DFT results

With r2SCAN, we obtain for a neutral missing Ir atom (VIr) in Ta₇Ir [Pm3̄] (supercell size: 32 atoms) a density of states within about 0.4 eV of the Fermi level of 0.892 states/eV per atom.
Calculations on FrRbK₂Br₂Cl₂ [P2/m] with LAK (remark: doubtful: it includes the strain energy of another functional's geometry) yield an energy of mixing from FrRbK2Cl4 and FrRbK2Br4 in the P2/m structure of 5.281 meV/atom.